Calculated properties

sublimation Na4(C8H6F6NO)4(s) → Na4(C8H6F6NO)4(g) (C8H6F6NO has SMILES C=CCN=C(C=C([O-])C(F)(F)F)C(F)(F)F), molecular crystal, space group P21/c, 4 formula units per primitive cell, an ordered model of a disordered crystal | r2SCAN-D4//rev-vdW-DF2 (remark: the same calculation in rev-vdW-DF2 missed its lab check on differences between like compounds) | vibrationless sublimation energy Δ$_{sub}$E at 0 K 164.8 kJ/mol | ΔH$_{sub}$(298 K) estimated as ΔE$_{static}$ − 2RT 159.9 kJ/mol | D4 dispersion contribution to the static sublimation energy 114.2 kJ/mol
solid Ti(C6H6NO)2(OtBu)2 (C6H6NO has SMILES [O-]Cc1ccccn1), molecular crystal, space group P21/c, 8 formula units per primitive cell | r2SCAN-D4//rev-vdW-DF2 (remark: the same calculation in rev-vdW-DF2 missed its lab check on differences between like compounds) | vibrationless sublimation energy Δ$_{sub}$E at 0 K 138.7 kJ/mol | ΔH$_{sub}$(298 K) estimated as ΔE$_{static}$ − 2RT 133.7 kJ/mol | D4 dispersion contribution to the static sublimation energy 84.6 kJ/mol
solid Cr(tBu-amd)2(C4H6N3) (C4H6N3 has SMILES Cc1n[n-]c(C)n1), molecular crystal, space group C2/c, 2 formula units per primitive cell | r2SCAN+rVV10//rev-vdW-DF2 (remark: the same calculation in rev-vdW-DF2 missed its lab check on differences between like compounds) | vibrationless sublimation energy Δ$_{sub}$E at 0 K 153.4 kJ/mol | latent heat of sublimation at 298 K 148.6 kJ/mol
solid Zr(C12H28N2Si2)2 (C12H28N2Si2 has SMILES C[Si](C)(C)[N-]C1CCCCC1[N-][Si](C)(C)C), molecular crystal, space group P31, 3 formula units per primitive cell | PBE0-D4//rev-vdW-DF2 (remark: the same calculation in rev-vdW-DF2 missed its lab check on differences between like compounds) | vibrationless sublimation energy Δ$_{sub}$E at 0 K 124.6 kJ/mol | ΔH$_{sub}$(298 K) estimated as ΔE$_{static}$ − 2RT 119.6 kJ/mol | D4 dispersion contribution to the static sublimation energy 151.7 kJ/mol
solid Fe(C20H28) (C20H28 has SMILES CC(C)(C)C([c-]1cccc1)C([c-]1cccc1)C(C)(C)C), molecular crystal, space group Pbca, 8 formula units per primitive cell | r2SCAN+rVV10//rev-vdW-DF2 (remark: the same calculation in rev-vdW-DF2 missed its lab check on differences between like compounds) | vibrationless sublimation energy Δ$_{sub}$E at 0 K 130.0 kJ/mol | ΔH$_{sub}$(298 K) estimated as ΔE$_{static}$ − 2RT 125.0 kJ/mol
the sublimation Hf2(thd)2(OiPr)6(s) → Hf2(thd)2(OiPr)6(g), molecular crystal, space group P-1, 1 formula unit per primitive cell, an ordered model of a disordered crystal | r2SCAN+rVV10//rev-vdW-DF2 (remark: the same calculation in rev-vdW-DF2 missed its lab check on differences between like compounds) | vibrationless sublimation energy Δ$_{sub}$E at 0 K 204.7 kJ/mol | latent heat of sublimation at 298 K 203.0 kJ/mol
solid Ca(C11H14F6NO3)2 (C11H14F6NO3 has SMILES CCOCCOCCN=C(C=C([O-])C(F)(F)F)C(F)(F)F), molecular crystal, space group P21, 4 formula units per primitive cell, hypothetical packing copied from the Ba analogue | r2SCAN+rVV10//rev-vdW-DF2 (remark: the same calculation in rev-vdW-DF2 missed its lab check on differences between like compounds) | vibrationless sublimation energy Δ$_{sub}$E at 0 K 159.9 kJ/mol | ΔH$_{sub}$(298 K) estimated as ΔE$_{static}$ − 2RT 154.9 kJ/mol
solid Os(cod)(C7H7F) (C7H7F has SMILES Cc1ccc(F)cc1), molecular crystal, space group P21/c, 4 formula units per primitive cell, hypothetical packing copied from the Ru analogue, an ordered model of a disordered crystal | r2SCAN+rVV10//rev-vdW-DF2 (remark: the same calculation in rev-vdW-DF2 missed its lab check on differences between like compounds) | vibrationless sublimation energy Δ$_{sub}$E at 0 K 122.2 kJ/mol | latent heat of sublimation at 298 K 116.9 kJ/mol
solid Y(hfac)3(C4H6N2)2 (C4H6N2 has SMILES Cn1ccnc1), molecular crystal, space group C2/c, 2 formula units per primitive cell, hypothetical packing copied from the Dy analogue, an ordered model of a disordered crystal | PBE0-D4//rev-vdW-DF2 (remark: the same calculation in rev-vdW-DF2 missed its lab check on differences between like compounds) | vibrationless sublimation energy Δ$_{sub}$E at 0 K 146.2 kJ/mol | latent heat of sublimation at 298 K 139.0 kJ/mol | D4 dispersion contribution to the static sublimation energy 150.0 kJ/mol
solid Co(C9H18N)4 (C9H18N has SMILES CC(C)(C)C(=[N-])C(C)(C)C), molecular crystal, space group P-1, 2 formula units per primitive cell | r2SCAN-D4//rev-vdW-DF2 (remark: the same calculation in rev-vdW-DF2 missed its lab check on differences between like compounds; the functionals differ unusually, so an electronic state is unsure) | vibrationless sublimation energy Δ$_{sub}$E at 0 K 136.2 kJ/mol | ΔH$_{sub}$(298 K) estimated as ΔE$_{static}$ − 2RT 131.2 kJ/mol | D4 dispersion contribution to the static sublimation energy 110.2 kJ/mol
the sublimation 1/2 Zn2(C6H19N4Si)2(hmds)2(s) → ZnC12H37N5Si3(g) (C6H19N4Si has SMILES CN(C)[Si]([NH-])(N(C)C)N(C)C), molecular crystal, space group P21/c, 2 formula units per primitive cell | rev-vdW-DF2 (remark: this method missed its lab check on differences between like compounds; this functional's sublimation energies depend on the pseudopotentials) | vibrationless sublimation energy Δ$_{sub}$E at 0 K 156.9 kJ/mol | ΔH$_{sub}$(298 K) estimated as ΔE$_{static}$ − 2RT 151.9 kJ/mol
solid C16H48SeSi8 (SMILES C[Si](C)(C)[Si]1([Si](C)(C)C)[Se][Si]([Si](C)(C)C)([Si](C)(C)C)[Si](C)(C)[Si]1(C)C), molecular crystal, space group P2/c, 2 formula units per primitive cell | r2SCAN-D4//rev-vdW-DF2 (remark: the same calculation in rev-vdW-DF2 missed its lab check on differences between like compounds) | vibrationless sublimation energy Δ$_{sub}$E at 0 K 122.0 kJ/mol | ΔH$_{sub}$(298 K) estimated as ΔE$_{static}$ − 2RT 117.1 kJ/mol | D4 dispersion contribution to the static sublimation energy 93.1 kJ/mol
solid Rh(C10H16)(C5Me5) (C10H16 has SMILES CC1=C(C)C(C)C(C)=C1C), molecular crystal, space group Pbca, 8 formula units per primitive cell | rev-vdW-DF2 (remark: this method missed its lab check on differences between like compounds; this functional's sublimation energies depend on the pseudopotentials) | vibrationless sublimation energy Δ$_{sub}$E at 0 K 107.1 kJ/mol | ΔH$_{sub}$(298 K) estimated as ΔE$_{static}$ − 2RT 102.1 kJ/mol | static sublimation energy without molecular relaxation 110.0 kJ/mol | molecular relaxation energy (gas-phase minimum minus isolated molecule at its crystal geometry) -3.0 kJ/mol
solid W(C12H21N2)2(NtBu)O (C12H21N2 has SMILES Cc1c(C(C)(C)C)n[n-]c1C(C)(C)C), molecular crystal, space group P-1, 4 formula units per primitive cell, hypothetical packing copied from the Mo analogue | rev-vdW-DF2 (remark: this method missed its lab check on differences between like compounds; this functional's sublimation energies depend on the pseudopotentials) | vibrationless sublimation energy Δ$_{sub}$E at 0 K 165.2 kJ/mol | ΔH$_{sub}$(298 K) estimated as ΔE$_{static}$ − 2RT 160.2 kJ/mol | static sublimation energy without molecular relaxation 174.9 kJ/mol | molecular relaxation energy (gas-phase minimum minus isolated molecule at its crystal geometry) -9.8 kJ/mol
sublimation 1/3 Ag3(C5ClF6N2)3(s) → AgC5ClF6N2(g) (C5ClF6N2 has SMILES FC(F)(F)c1n[n-]c(C(F)(F)F)c1Cl), molecular crystal, space group Pbca, 8 formula units per primitive cell, an ordered model of a disordered crystal | r2SCAN-D4//rev-vdW-DF2 (remark: the same calculation in rev-vdW-DF2 missed its lab check on differences between like compounds) | vibrationless sublimation energy Δ$_{sub}$E at 0 K 265.1 kJ/mol | ΔH$_{sub}$(298 K) estimated as ΔE$_{static}$ − 2RT 260.1 kJ/mol
solid FeTi2(OiPr)9Cl, molecular crystal, space group P-1, 2 formula units per primitive cell, an ordered model of a disordered crystal | rev-vdW-DF2 (remark: this method missed its lab check on differences between like compounds; this functional's sublimation energies depend on the pseudopotentials) | vibrationless sublimation energy Δ$_{sub}$E at 0 K 172.2 kJ/mol | ΔH$_{sub}$(298 K) estimated as ΔE$_{static}$ − 2RT 167.3 kJ/mol | static sublimation energy without molecular relaxation 180.2 kJ/mol | molecular relaxation energy (gas-phase minimum minus isolated molecule at its crystal geometry) -8.0 kJ/mol